Calculated properties

Within HSE06 on r2SCAN+rVV10 geometries, a free-standing (001) film of 6 cation layers cut from tetragonal (P42/nmc) HfO2 (indexed on a 3.6 × 3.6 × 5.2 Å cell, with 2 × (O replaced by 2 F) on each face per 25 Å² cell) (remark: not checked against measurements; it may have no barrier to the lower form; only metastable; the k-mesh can miss a band edge) is found to have an electron affinity from the bulk CBM, averaged over both surfaces of 3.28 eV.